First-principles data

formula  symmetry  case  theory  remark  result  measured
Al₂PN  P4̄m2, No. 115  -  r²SCAN  -  mass density 2.775 g cm⁻³; mean nearest-neighbor separation 2.063 Å; mean P–neighbor distance (4 nearest neighbors) 2.286 Å; mean N–neighbor distance (4 nearest neighbors) 1.988 Å  -
Na₄BaP₂  R3̄m, No. 166  -  r²SCAN  -  static relative permittivity 19.3  -
EuMgZnAl  F4̄3m, No. 216  P = 1.5 GPa  GGA-PBEsol  -  frequency of the lowest Γ-point optical mode (negative values denote imaginary frequencies) 127.1 cm-1  -
MgC2  C2/m  -  GGA-PBEsol  -  cell volume per atom 11.9 Å³ per atom  -
InAl3P3Sb  P3m1  -  LDA  -  elastic modulus C13 39.26 GPa; elastic modulus C33 150.6 GPa; elastic modulus C44 28.79 GPa; Poisson's ratio (Voigt–Reuss–Hill average) 0.287; empirically estimated Vickers hardness 5.491 GPa; isotropic aggregate VP 5.772 km s⁻¹  -
HfMoS₃Te  P3m1, No. 156  P = 2 GPa  mBEEF  -  DOS near EF (about ±0.2 eV) 0.598 states/eV per atom  -
RbZnP  P4/nmm, No. 129  -  mBJ  -  me* 0.30 m_e  -
PdSnSb  F4̄3m, No. 216  -  N12  -  cell volume per atom 22.8 Å³ per atom  -
Al₅N₄P  Imm2, No. 44  -  HSE  -  cell volume per atom 11.9 Å³ per atom  -
chalcopyrite ZnSiAs₂  -  -  r²SCAN  -  frequency of the lowest Γ-point optical mode (negative values denote imaginary frequencies) 81.23 cm-1; directionally averaged lattice thermal conductivity κL at 300 K 21.80 W/m·K; κph(300 K) perpendicular to the c axis 22.02 W/m·K; lattice thermal conductivity in the c direction at 300 K 21.38 W/m·K; lattice thermal conductivity (κxx + κyy + κzz)/3 at 300 K with one isotope per element 22.70 W/m·K  thermal conductivity = 14 W/(m K) (298 K), thermal conductivity = 0.14 W/(cm K) (300 K)
MgVI₄  R3̄m, No. 166  -  LDA (VWN)  doubtful  me* 1.62 m_e  -
TiMo2AlN4  P3m1  -  GGA-PBEsol  -  cell volume per atom 11.5 Å³ per atom  -
CaZnGa₂Al  I4̄m2, No. 119  (001) in-plane biaxial strain of -1.5%  BLYP  -  cell volume per atom 20.3 Å³ per atom  -
CsNCO  R3m  -  GGA-PBEsol  -  me* 0.61 m_e  -
MgPt₂Al  I4/mmm, No. 139  -  optB88-vdW  -  cell volume per atom 15.1 Å³ per atom  -
MgScPdSn  F-43m  -  PET-OMAD-S (machine-learned potential)  -  formation energy from the elements -0.63 eV/atom  -
NaSnGaF₆  P312, No. 149  -  GGA-PBEsol  -  directional harmonic mean hole mass ⟨1/mh*⟩⁻¹ 1.046 m_e; polycrystalline shear modulus in the Voigt-Reuss-Hill approximation 18.71 GPa; Young's modulus E in the Hill approximation 50.78 GPa; elastic modulus C11 88.79 GPa; elastic modulus C12 57.79 GPa  -
LuCuOTe  P4/nmm, No. 129  -  r²SCAN  -  static relative permittivity 19.6  -
HfGeO₄  Cmmm, No. 65  P = 10 GPa  DD-r2SCANH  -  calculated minimum direct band gap 4.451 eV  -
Mg₃Pd₂In  P4/mmm, No. 123  -  MACE-MPA-0 (machine-learned potential)  -  formation energy from the elements -0.54 eV/atom  -
V₂PdCu  P4/mmm, No. 123  same cell size and shape as V₂NiCu  r²SCAN  -  bulk resistivity × MFP, basal plane 5.441 10⁻¹⁶ Ω m²; out-of-plane (c-axis) ρλ product 11.25 10⁻¹⁶ Ω m²  -
TiNiCuAl  P6₃mc, No. 186  -  GGA-PBEsol  -  B0 158 GPa  -
CaO₂  Pa3̄, No. 205  -  HLE16  -  calculated band gap 4.14 eV  -
Mg₂HfTiO₆  R3, No. 146  +0.75% strain applied along the [0001] axis  HISS  -  calculated band gap 6.18 eV  -
Na₂Li₂Cl₃Br  P4/mmm, No. 123  -  HSE  doubtful: it includes the strain energy of another functional's geometry  mixing enthalpy with respect to Pm3̄m Li₄Cl₃Br and Pm3̄m Na₄Cl₃Br 28.56 meV atom⁻¹  -
CaRh₂GaSi  I4mm, No. 107  -  PET-OMat-S (machine-learned potential)  -  cell volume per atom 17.8 Å³ per atom  -
Ru₂CoAl₃  P4/mmm, No. 123  -  WC  -  calculated band gap 0.00 eV  -
ordered GaP₀.₅As₀.₅  Cm, No. 8  -  r²SCAN  -  formation energy from the elements -0.48 eV/atom  -
La₂FeAlO₆  I4/m, No. 87  (001) in-plane biaxial strain of +3%  SevenNet-0 (machine-learned potential)  not the ground state  cell volume per atom 12.2 Å³ per atom  -
NaCuHgGeSSe₃  P1, No. 1  -  PBEsol0  -  calculated minimum direct band gap 1.714 eV  -
Y₃Tl₃ZrTe₈  R3̄m, No. 166  -  B1WC  -  calculated band gap 0.87 eV  -
GaAl₃P₂Bi₂  R3m, No. 160  -  LDA  -  cell volume per atom 25.4 Å³ per atom  -